Crystal	Symmetry	Functional	Remark	ΔHf [eV per atom]
CsIrSe2	P63/mmc	LDA	-	-0.66
strontium copper germanide Sr₂CuGe	Amm2, No. 38	rev-vdW-DF2	-	-0.35
barium titanium vanadium oxide BaTiV₂O₈	P-3m1, No. 164	HSE06	-	-2.90
silver zinc zirconium telluride Ag₂ZnZrTe₄	I-4, No. 82	rev-vdW-DF2	doubtful: it includes the strain energy of another functional's geometry	-0.30
Sr-Mg-Ga-Al compound SrMgGaAl₂	Imm2, No. 44	SevenNet-l3i5 (machine-learned potential)	-	-0.29
La-Ti-Ga compound LaTi₂Ga₄	I4/mmm, No. 139	HSE06	doubtful: it includes the strain energy of another functional's geometry	-0.54
strontium beryllium arsenide SrBe₂As₂	I4/mmm, No. 139	PET-MAD-S 1.6 (machine-learned potential)	-	-0.76
Sc4As3Te	Cmmm	MS-B86bl	-	-1.39
Cr-Al-Ga compound CrAl₂Ga₂	Fmmm, No. 69	SCAN	-	-0.04
potassium platinum selenide K₂PtSe₂	Cmc2₁, No. 36	TM	doubtful: it includes the strain energy of another functional's geometry	-0.89
platinum carbide Pt₃C	R-3c, No. 167	r2SCAN	-	0.36
RhPtCu2Te8	C2/m	r2SCAN+D3(BJ)-ATM	-	-0.24